Computed values

Compound, Case, Theory, Remark, Result
CCO* dissociation to C2* + O* at the (100) surface of rhodium, -, RPBE//rev-vdW-DF2, -, activation barrier from the adsorbed reactant 2.82 eV
SiF4* dissociation to SiF3* + F* at the (111) surface of platinum, -, RPBE//rev-vdW-DF2, "the reactant is unbound in this method, so this means little", activation barrier from the adsorbed reactant 1.54 eV
the reaction Si2Cl6* → 2 SiCl3* on Co/Si-terminated CoSi2(110), -, optB88-vdW//rev-vdW-DF2, the same calculation in rev-vdW-DF2 missed its lab check; DFT didn't follow the whole path, activation barrier from the adsorbed reactant 0.42 eV; energy of the transition state relative to the gas-phase reactant -0.33 eV
AlI2(ads) → AlI(ads) + I(ads) on Al/Cu-terminated θ-CuAl2(101), -, rev-vdW-DF2, this method missed its lab check, activation barrier from the adsorbed reactant 0.24 eV
the reaction Ir(MeCp)(chd)* → Ir(cyclo[CH2CHCHCHCHCH])(MeCp)* + H* on Ir(111) precovered with 5.6 CO per nm², "1.61 nm² cell, chd: 1,3-cyclohexadiene", r2SCAN+rVV10//rev-vdW-DF2, "the same calculation in rev-vdW-DF2 missed its lab check on clean surfaces' barriers; includes a transfer of charge that depends on the cell, and is probably overstated", activation barrier from the adsorbed reactant 0.06 eV
the reaction TaCl5* → TaCl4* + Cl* on Al-terminated Al3Ta(110) precovered with 17.9 Ta per nm², 1.4 nm² cell, optB88-vdW//rev-vdW-DF2, the same calculation in rev-vdW-DF2 missed its lab check on clean surfaces' barriers; an adsorbed state may be short-lived; it may split as it lands; further bonds break past the saddle, activation barrier from the adsorbed reactant 0.02 eV
Rh(CH2CHCH2)(CO)2* dissociating into Rh(CH2CHCH2)(CO)* and CO* on Si-terminated RhSi (MnP type) (011) (indexed with b < a < c) precovered with 12.6 Si per square nanometre, cell cross-section 1.58 nm^2, rev-vdW-DF2, "this method missed its lab check on clean surfaces' barriers; an adsorbed state may be short-lived; the barrier may be too high, as the path starts above the reactants' lowest state; the search may have missed a lower arrangement of the layer", activation barrier from the adsorbed reactant 0.92 eV
SiFI3(ads) → SiFI2(ads) + I(ads) on tetragonal MoSi2(110) (Mo/Si termination), -, rev-vdW-DF2, this method missed its lab check; it probably has a faster way to split, activation barrier from the adsorbed reactant 0.25 eV; energy of the transition state relative to the gas-phase reactant -2.88 eV
the reaction Cu(acac)* → Cu(CH3C(O)CHC(CH2)O)* + H* on Al/Cu-terminated η2-CuAl(001) (axes b < c < a), acac: acetylacetonate, optB88-vdW//rev-vdW-DF2, the same calculation in rev-vdW-DF2 missed its lab check, activation barrier from the adsorbed reactant 1.05 eV
SiH3CH3* → SiH2CH3* + H* on Si-terminated C54-TiSi2(111) with preadsorbed CH3 at 10.3 nm⁻², cell cross-section 1.36 nm^2, r2SCAN+rVV10//rev-vdW-DF2, "the same calculation in rev-vdW-DF2 missed its lab check on clean surfaces' barriers; the surface itself rearranges; the layer rearranges into a lower form than its reference; the layer has a lower arrangement that the search missed; the barrier may be too high, as the path starts above the reactants' lowest state; counts from the reactant's rearranged layer; may include a further rebuilding of the surface", activation barrier from the adsorbed reactant 2.31 eV
PFO* dissociation to PF* + O* at the (0001) surface of cobalt, -, r2SCAN+rVV10//rev-vdW-DF2, the same calculation in rev-vdW-DF2 missed its lab check, activation barrier from the adsorbed reactant 0.80 eV
"RuAl(110), Al/Ru-terminated: cyclo[C(CHCH2)CHCHCHCH]* → cyclo[C(CHCH)CHCHCHCH]* + H*", -, r2SCAN+rVV10//rev-vdW-DF2, the same calculation in rev-vdW-DF2 missed its lab check; the slab's lower magnetic state isn't used, activation barrier from the adsorbed reactant 0.25 eV
reaction MoCp2Cl2* → Mo(cyclo[CCHCHCHCH])CpCl2* + H* on Mo(110) precovered with 6.8 Cl per nm², cell cross-section 1.75 nm^2, RPBE//rev-vdW-DF2, "an adsorbed state may be short-lived; the reactant is unbound in this method, so this means little", activation barrier from the adsorbed reactant 1.05 eV
the reaction Al(CH3CH(CH2)CH3)Cl* → AlCl* + CH3CH(CH2)CH3* on Al-terminated D023-ZrAl3(110), -, rev-vdW-DF2, this method missed its lab check, activation barrier from the adsorbed reactant 0.57 eV
formation of CH3* and SiH3* from SiH3CH3* on the Si-terminated (10-12) face of NbSi2 precoated with silicon at 13.7 at./nm², cell cross-section 1.53 nm^2, rev-vdW-DF2, this method missed its lab check on clean surfaces' barriers; the layer has a lower arrangement that the search missed, activation barrier from the adsorbed reactant 1.60 eV; energy of the transition state relative to the gas-phase reactant 1.22 eV
MoP(PF3)2(ad) → Mo(PF3)2(ad) + P(ad) on β-Mo2N(001) (Mo/N-terminated), -, r2SCAN+rVV10//rev-vdW-DF2, the same calculation in rev-vdW-DF2 missed its lab check; the saddle has no imaginary mode on a rigid slab, activation barrier from the adsorbed reactant 0.03 eV